Calculated properties

| crystal | symmetry | method | result |
|---|---|---|---|
| AgSbO3 | C2/m | r²SCAN | effective mass of holes at an angle of 14° to [101] 0.59 m0; effective mass of holes at an angle of 4° to [101̄] 2.7 m0; b-axis hole effective mass 22 m0 |
| K2Lu(CO3)(PO4) | P21/m | r²SCAN | effective mass of holes at an angle of 2° to [101̄] 28 m0; b-axis hole effective mass 43 m0; hole effective mass m_h* at 28° from [100] 44 m0 |
| C₇H₅BrO₂ | P2₁/c | r2SCAN+rVV10 | effective mass of holes at an angle of 2° to [101̄] 4.2 m0; b-axis hole effective mass 8.7 m0; effective mass of holes at 21° to the bc-plane normal 15 m0 |
| Sn₄I₇Br | P3m1 | r2SCAN+rVV10 | hole effective mass m_h* in the (001) plane 2.6 m0; m_h* along c 4.4 m0 |
| Ca2PbMgTe4 | P2/m | r2SCAN+rVV10 | effective mass of holes at an angle of 9° to [101] 0.52 m0; b-axis hole effective mass 1.3 m0; effective mass of holes at an angle of 9° to [101̄] 5.6 m0 |
| K8I3BrCl4 | R-3m | r2SCAN+rVV10 | hole effective mass m_h* in the (001) plane 2.2 m0 |
| K₃Y(PO₄)₂ | P3̄m1 | r²SCAN | hole effective mass m_h* in the (001) plane 8.7 m0; m_h* along c 5.4 m0 |
| SrHfO₃ | R3̄c | r²SCAN | hole effective mass m_h* in the (001) plane 2.6 m0; m_h* along c 3.2 m0 |
| Ba₃Fe(BO₃)₃ | R3̄ | r2SCAN+U | hole effective mass m_h* in the (001) plane 12 m0; m_h* along c 7.1 m0 |
| C₁₁H₁₂Cl₂ | P1̄ | r2SCAN+rVV10 | effective mass of holes at an angle of 13° to [011̄] 3.8 m0; hole effective mass m_h* at 11° from [100] 9.2 m0 |
| CaCuF5 | P21/c | r²SCAN | b-axis hole effective mass 5.0 m0; effective mass of holes normal to the (100) plane 33 m0 |
| CuNb₂O₆ | P1̄ | r²SCAN | effective hole mass along a direction 7 degrees from the crystallographic b axis 1.9 m0; hole eff. mass (8° from ab-plane normal) 5.2 m0; effective mass of holes at 3° to the bc-plane normal 42 m0 |